Simulation summary

## Al₄AsPSb₂ [Pm, #6]
PBE results
remark: doubtful: it includes the strain energy of another functional's geometry
energy of mixing from Al2AsSb and Al2PSb in the R3m structure: 1.516 meV/atom

## Al₆As₂PSb₃ [Cm, #8]
PW91 results
remark: doubtful: it includes the strain energy of another functional's geometry
energy of mixing from Al2AsSb and Al2PSb in the R3m structure: -0.527 meV/atom